Computed values

## Ni7Ir in Fm-3m
r2SCAN + SOC results
spin contribution to the magnetization: 0.81 T

## Sn$_4$Ni$_4$Ca$_3$ in I$\bar{4}$3m
r²SCAN results
magnitude of the spin contribution to the nickel magnetic moment in the presence of SOC: 0.24 μ_B
net μ$_{spin}$ (SOC): 1.20 μB per formula unit

## Mg3RhSn in Cmcm
r²SCAN results
N_4d(E$_F$) of Rh in states/(eV·Rh atom): 0.54
N_5s(E$_F$) of Sn in states/(eV·Sn atom): 0.050
N_5p(E$_F$) of Sn in states/(eV·Sn atom): 0.71

## ordered NbW$_{0.2}$Mo$_{0.8}$ in P4/mmm
r²SCAN results
L*: 79
CIELAB a*: 3
yellowness (b*): -2
C*$_{ab}$: 3

## Rb$_4$O$_2$Br$_3$ in C2/c
r2SCAN+rVV10 results
Rb 4p orbital occupancy per atom: 6.0
VBM-referenced center of mass of the occupied Rb 4p partial DOS: -10.56 eV
O 2p orbital occupancy per atom: 4.3
VBM-referenced center of mass of the occupied O 2p partial DOS: -4.18 eV
Br 4p orbital occupancy per atom: 5.8
VBM-referenced center of mass of the occupied Br 4p partial DOS: -2.11 eV

## Mg$_3$Sr$_3$Ba$_2$ in Immm
r²SCAN results
C44: 7.2 GPa
C55: 13.8 GPa
C66: 14.3 GPa

## IrNi$_{14}$Mg in Amm2, Mössbauer hyperfine parameters of 193Ir
r²SCAN results
Ir IS vs. Ir metal: 1.19 mm/s

## AlLa$_6$Si$_2$ in Immm
r²SCAN results
L*: 80
CIELAB a*: -1
yellowness (b*): 2
C*$_{ab}$: 2

## GaScCs$_2$Te$_4$ in Fddd
r2SCAN+rVV10 results
minimum Ga–Te interatomic distance: 2.64 Å
minimum Sc–Te interatomic distance: 2.76 Å
minimum Cs–Te interatomic distance: 3.90 Å

## La$_2$CaSbN in P4/mmm
r2SCAN+rVV10 results
density of states at the Fermi level with spin-orbit coupling: 0.62 per eV per atom

## HfSe$_3$O$_9$ in Cc
r2SCAN + SOC results
r²SCAN bandgap including SOC: 4.29 eV

## Ti$_3$CSbN in P$\bar{3}$m1, Mössbauer hyperfine parameters of 121Sb
r²SCAN results
Sb Mössbauer isomer shift with respect to InSb: -0.02 mm/s
nuclear quadrupole coupling constant of antimony: 10.57 mm/s
electric field gradient V$_{zz}$ at Sb: -24.1 ×10²¹ V/m²
η$_Q$(Sb): 0.00

## Rh6ZnIn5 in Cmmm
r²SCAN results
minimum Rh–In interatomic distance: 2.70 Å
minimum Rh–Zn interatomic distance: 2.71 Å

## MoLaN$_3$ in P4mm
r²SCAN results
Drude plasma energy ħΩ_p: 1.65 eV
r.m.s. Fermi speed: 3.59 ×10⁵ m/s
ρ$_0$ × λ: 83.2 ×10⁻¹⁶ Ω m²
minimum plasma frequency: 0.26 eV
largest principal plasma frequency: 2.01 eV
ρλ along the most favorable axis: 55.9 ×10⁻¹⁶ Ω m²

## Cs$_2$GeP$_4$O$_{13}$ in P$\bar{1}$
r²SCAN results
rate of change of the band gap with pressure: 120 meV/GPa
calculated band gap volume deformation potential: -3.50 eV
calculated V(∂E$_g$^dir/∂V): -3.43 eV
bulk modulus of elasticity: 29.2 GPa

## BiHgSb in P2$_1$/m
r2SCAN+rVV10 results
L*: 80
CIELAB a*: -3
yellowness (b*): -2
C*$_{ab}$: 4